DFT results

| Compound | Case | Theory | Remark | Tungsten-fluorine distance in the activated complex (bond being broken) [Å] | Rigid-slab imaginary frequency at the first-order saddle point, given as a positive number [cm^-1] | net Bader charge of the adsorbate at the transition state [e] | ZPE correction to the forward barrier [eV] |
|---|---|---|---|---|---|---|---|
| WOF3(a) → WOF2(a) + F(a) on Si-terminated t-WSi2(112) predosed to a coverage of 12.9 O atoms/nm² | surface cell area 1.24 nm² | rev-vdW-DF2 | the surface itself rearranges; the layer rearranges into a higher form than its reference, and a lower one may exist; may include a further rebuilding of the surface; a reactant or product has no intact minimum; further bonds break past the saddle | 2.52 | 24 | -2.64 | -0.01 |